First-principles data

NiBi2 [C2/m] | r²SCAN | shortest distance from Bi to its first shell of neighbours: 2.717 Å | longest distance from Bi to its first shell of neighbours: 2.929 Å